[TM] triclinic Zn2Pt16Si9 (space group P1), closely spaced impurity pair (remark: doubtful: it includes the strain energy of another functional's geometry): interaction energy of the pair (negative for attraction) = 0.072 eV
[MACE-MPA-0 (machine-learned potential)] monoclinic Cd3Hg2ZnSbSe5 (space group Cm), distant pair: interaction energy of the pair (negative for attraction) = 0.017 eV
[PET-OMat-S (machine-learned potential)] orthorhombic Y4Nb2Ir8GaSi5 (space group Cmm2), distant pair: interaction energy of the pair (negative for attraction) = 0.045 eV
[DFT (PBEsol)] monoclinic La6Cu3Zn10In2Ga9 (space group P2), distant pair: interaction energy of the pair (negative for attraction) = 0.191 eV
[hybrid DFT (HSE06)] triclinic Y7AuO12 (space group P1), closely spaced impurity pair (remark: doubtful: two programs disagree under PBEsol): interaction energy of the pair (negative for attraction) = -1.888 eV
[r2SCAN+SOC] rhombohedral Hf2Ta5NbC6 (space group R3m), middle one of the dopant pairs (remark: doubtful: it includes the strain energy of another functional's geometry): interaction energy of the pair (negative for attraction) = 0.083 eV
[MS0] monoclinic Si15Cl (space group Cm), middle one of the dopant pairs (remark: doubtful: it includes the strain energy of another functional's geometry): interaction energy of the pair (negative for attraction) = -2.929 eV
[DFT (PBEsol)] monoclinic In6Ga12As3Bi2Sb13 (space group Cm), closely spaced impurity pair (remark: doubtful: the reference from which the result counts may be unsound): interaction energy of the pair (negative for attraction) = -0.043 eV
[MACE-MPA-0 (machine-learned potential)] triclinic Rh3Al2Pt22 (space group P1), distant pair: interaction energy of the pair (negative for attraction) = 0.280 eV
[r2SCAN+D3(BJ)] YTa7Se4 (space group Amm2), middle pair (remark: doubtful): interaction energy of the pair (negative for attraction) = 0.131 eV
[DFT (PBEsol)] MgGa5AlN2P5 (space group P1), close pair (remark: doubtful): interaction energy of the pair (negative for attraction) = 0.020 eV
[HSE06+D3(BJ)] monoclinic Ga8RhSe7 (space group C2/m), closely spaced impurity pair (remark: doubtful: it includes the strain energy of another functional's geometry): interaction energy of the pair (negative for attraction) = -1.498 eV